{"compound": "Ti2Ni(0 1 0)", "space_group": "Cmcm", "system": "8.6 Å thick film", "method": "LDA", "computed VBM–CBM gap [eV]": 0.00}
{"compound": "Ca5TaN4F2", "space_group": "Amm2", "system": "V_{Ca}^0 center (5-fold site), cell size N_atoms = 36", "method": "r²SCAN+SOC", "remark": "doubtful: a missing or small moment may come from starting with too little spin, or none", "near-Fermi-level density of states (DOS, window half-width ≈ 0.4 eV) [states/eV per atom]": 0.080}
{"compound": "PdCu3", "space_group": "P6_3/mmc", "system": "V_{Cu}^0 center, cell size N_atoms = 24", "method": "r²SCAN+rVV10", "remark": "doubtful", "near-Fermi-level density of states (DOS, window half-width ≈ 0.4 eV) [states/eV per atom]": 0.335}
{"compound": "Pd4Ag3(1 0 1)", "space_group": "I4/mmm", "system": "8.3 Å thick film", "method": "GGA-PBEsol", "workfunction [eV]": 4.72}